Simulation summary

[r²SCAN+rVV10] La5Bi2O12 in #12: bulk modulus = 125 GPa
[r2SCAN] Li6Ba8Zn2NF23 in I4/mmm: bulk modulus = 80 GPa
[r2SCAN] Zr15WO9N16 in R3: bulk modulus = 196 GPa
[r²SCAN+U] Ni11Mn2O13 in #2: bulk modulus = 203 GPa
[r²SCAN+U] Bi4FeAl3O12 in #161: bulk modulus = 125 GPa
[r2SCAN] Hf7TiO16 in P1: bulk modulus = 159 GPa
[r²SCAN+rVV10] Ga5Se7 in R-3: bulk modulus = 37 GPa
[r2SCAN] HfZr2Au2N2 in R-3m: bulk modulus = 173 GPa
[r2SCAN] LiHgAl3Si3O12 in P-1: bulk modulus = 139 GPa
[r²SCAN+U] BaThO3 (barium thorium oxide) in #62: bulk modulus = 117 GPa
[PBEsol] Ba4CaGe2 in #15: bulk modulus = 17 GPa
[r2SCAN] TiPt5Si in #8: bulk modulus = 208 GPa